First-principles data

LDA+SOC run on praseodymium nitride (PrN) (Fm-3m, no. 225) finished: net magnetization = 0.89 μB per atom